DFT results

At the PET-OMat-S (machine-learned potential) level, Ag₃AlS₄ (#42) shows a volume per atom of 22 Å³/atom.
At the hybrid DFT (HSE06) level, MoAu3 (R-3m) shows a volume per atom of 17 Å³/atom.